{"compound": "Hf(NEtMe)4 adsorbed on bare Ta(110)", "system": "coverage 0.81 per nm², intact", "method": "vdW-DF2", "shortest bond from adsorbate N to surface Ta [Å]": 2.40}